First-principles data

NaBO2 (Cc)
functional: GGA-PBEsol
remark: without LO-TO splitting
ω_max(Γ): 1441 cm^-1

tetragonal potassium azide
functional: HSE06+BSE
binding energy E_b of the lowest-energy direct exciton: 3.027 eV
E_opt (first bright exciton): 4.898 eV